1. CuGeF₆ [P-1], Cu_Ge× defect, pure-element reservoirs, 32-atom supercell: PBEsol (remark: doubtful) formation energy 5.80 eV